At the r2SCAN meta-GGA level, the ruthenium silicide RuSi in Pm-3m (uniaxial tension along [100] superimposed on a constant hydrostatic tensile stress of 2 GPa, other stress components relaxed, stress and strain relative to the hydrostatic state) (remark: past the first instability in r2SCAN) shows a true axial stress σ_t under 8.8% tensile strain of 28.0 GPa, a true axial stress σ_t under 10% tensile strain of 29.1 GPa, a true axial stress σ_t under 10.9% tensile strain of 29.2 GPa, a true axial stress σ_t under 12.5% tensile strain of 28.6 GPa and a true axial stress σ_t under 15% tensile strain of 27.4 GPa.
According to LAK on r2SCAN geometries, a Zn atom (with a share of the trapped electrons; neighbours O at 1.95, 1.98 and 2.03 Å; nearest metal Zn at 2.45 Å; 2.58 Å from the defect) at interstitial H (charge -1; as a hydroxyl; nearest metals Zn at 2.3 Å, Ga at 2.4 Å, Ga at 2.5 Å, Zn at 2.6 Å and Ga at 3.3 Å) in amorphous GaZnO_x (Ga/Zn = 2/1) (remark: such values missed their lab check; a learned potential made the glass; it may ionize in a larger cell; metals trap two of the electrons) has a C_Q(⁶⁷Zn) of 13.9 MHz and a quadrupolar asymmetry parameter η_Q of 0.29.
According to HSE06 ΔSCF on r2SCAN+rVV10 geometries, an O atom (in C2H5O; bonded to C, and to Si of the surface) of reacted EtOH (split into C2H5O (on Si) and H (on C)) on bare 4H-SiC(11-20) (coverage 0.93 per nm²) (remark: other products may be lower) has a BE(O 1s) relative to E_vac of the surface prior to adsorption (single-line experimental calibration) of 536.43 eV.
According to rev-vdW-DF2//r2SCAN+rVV10, the etch step (*O)2SiF2 + CF3(g) → (*O)SiF2• + *OCF3 (CF3• breaking the Si-O back bond, from the O side; once the site has reacted with 1 HF) on amorphous SiO2 (4.1 F nm⁻²) (1.45 nm² cell, Si site starting with 1.56 and 1.57 Å bonds to F and 1.60 and 1.60 Å bonds to O) (remark: r2SCAN+rVV10 missed its lab check on barriers; one patch of a glass that a learned potential made; one site of one small amorphous model; semilocal DFT tends to lower or remove radicals' barriers; the surface is metastable, as it has a lower form) has an intrinsic barrier from the adsorbed state of 3.26 eV, a reverse barrier of 2.08 eV and an effective barrier, defined as the largest rise from any state to a later state of 3.26 eV.
According to PBEsol ΔSCF on r2SCAN+rVV10 geometries, a Zn atom (in C2H5OZn; bonded to O, and to 2 O of the surface) of the adsorbed product of the step O-ZnEt* + H2O2 → O-Zn(OEt)* + H2O (earlier: ZnEt2 binds at O-H and loses Et as C2H6) on hydroxyl-terminated wurtzite ZnO(0001) with bridging OH at a surface density of 5.6 nm⁻² (surface coverage 0.92 nm⁻²) (remark: not checked against measurements; the slab has an unscreened polarization field; the product may have lower forms) has a Zn 2p3/2 core-level shift vs. Zn bonded to 2 C in gas-phase diethylzinc of -3.90 eV.
According to PBEsol ΔSCF on r2SCAN+rVV10 geometries, a Si atom (in a molecule with no bond to the surface; bonded to C and 3 Cl) of intact adsorbed Si(nPr)Cl3 on bare Cu(111) (coverage 1.14 per nm²) (remark: its lab check passed, but had no case like this; at best metastable, as a reacted form is lower; a charge-transfer final state, so the main line may lie higher) has an E_B(Si 2p3/2) (E_F = 0, calibrated to one experimental line) of 102.67 eV.
According to HSE06 (partly with r2SCAN force constants) + T-matrix and Boltzmann transport, Gd substituting for In (GdIn) in zinc indium gallium oxide ZnInGaO4 in R3m (ordered model, charge q = 0, n_def = 1×10²⁰ cm⁻³) (remark: the same calculation in r2SCAN missed its lab check; the real, disordered material conducts heat much less well) has a κ_L (⊥ c, 300 K) of 25.1 W/mK and a phonon thermal conductivity parallel to the c-axis at T = 300 K of 16.6 W/mK.
According to PBE0-D3(BJ)//ωB97X-D3(BJ), the post-abstraction complex for TiF4 + GeH3 → TiF3 + GeH3F (gas phase) (in the doublet electronic state) (remark: not checked against measurements) has an enthalpy relative to the separated reactants at 298 K of -39.8 kJ mol⁻¹.
At the DFT (PBEsol) level, a C interstitial defect (C_i) in gallium phosphide GaP (net charge: +1, unpaired electrons: 1) (remark: from a small supercell, whose images affect the defect strongly) shows a C–P distance to the 2 nearest P neighbors of 1.76 Å, a C–P stretching force constant for the 2 nearest P neighbors of 16.1 eV/Å², a d_NN(C–Ga) of 1.92 Å and a k_stretch(C–Ga) for the nearest Ga of 14.6 eV/Å².
At the ωB97X-D3(BJ) level, the metathesis reaction WCl5 + Ga(CH3)3 → W(CH3)Cl4 + Ga(CH3)2Cl in the gas phase shows a reaction entropy ΔS_r (298 K, 1 bar) of 8.5 J/(mol K) and a ΣZPE(products) − ΣZPE(reactants) of 2.7 kJ mol⁻¹.
According to RPBE//rev-vdW-DF2, the reaction chd* → cyclo[CH2CHCHCHCHCH]* + H* on Ir(111) precovered with 6.8 Cl per nm² (1.03 nm² cell, chd: 1,3-cyclohexadiene) (remark: the barrier may be too high, as the path starts above the reactants' lowest state; the layer rearranges into a higher form than its reference, and a lower one may exist; any barrier to entering the layer is left out) has an apparent activation barrier, referenced to the gas-phase reactant of 1.80 eV.
According to rev-vdW-DF2, the reaction Pt(CH2CHCH2)2(g) + H2O2(g) → Pt(s) + 2 CH2CCH2(g) + 2 H2O(g) (remark: this method missed its lab check, putting depositions too far uphill) has a ΔE_rxn (electronic) of -1.62 eV, a reaction Gibbs energy at 200 °C with all gaseous species at partial pressures of 1 bar of -3.36 eV, a reaction Gibbs energy at 300 °C with all gaseous species at partial pressures of 1 bar of -3.69 eV and a reaction Gibbs energy at 400 °C with all gaseous species at partial pressures of 1 bar of -4.01 eV.